Within rev-vdW-DF2, Zr3I2Br4 (space group Cm, No. 8) is found to have an enthalpy of formation of -1.20 eV atom⁻¹.
Within r2SCAN+rVV10, RbK3S3Cl2 (space group Pmn2_1, No. 31) is found to have a density ρ of 2.35 g/cm³, an energy relative to competing phases of 65 meV per atom and a cohesive energy of 3.21 eV atom⁻¹.
Within r2SCAN+rVV10, half-Heusler yttrium palladium bismuthide is found to have a density ρ of 9.11 g/cm³, an energy relative to competing phases of -143 meV per atom and a cohesive energy of 4.83 eV atom⁻¹.
ThRu3C (space group Pm-3m) was studied in r²SCAN, where its average interband ε2 from 800 to 2500 nm equals 23.8, its mean absorption cross section per unit volume of a small sphere in water at wavelengths from 700 to 1350 nm equals 6.4 μm² per μm³ and its mean absorption cross section per unit volume of a small sphere in water at wavelengths from 400 to 700 nm equals 8.9 μm² per μm³.
Within LDA, L12 TaRh3 (space group Pm-3m, No. 221) is found to have an inverse absorption coefficient α⁻¹ at 30.4 nm from time-dependent density functional theory of 8.4 nm, an inverse absorption coefficient α⁻¹ at 58.4 nm from time-dependent density functional theory of 4.6 nm, a R(30.4 nm) from TDDFT of 2.57 % and a R(58.4 nm) from TDDFT of 27.3 %.
Se5O4 (space group P2, No. 3) was studied in optB86b-vdW, where its cell volume per atom equals 22.3 A^3/atom.
Within r²SCAN, Sr2Mg(BO3)2 (space group C2/m, No. 12) is found to have a magnetization M of 0.00 μ_B/atom.
Li3InN2 (space group Ia-3, No. 206) was studied in HSE, where its calculated band gap equals 2.34 eV.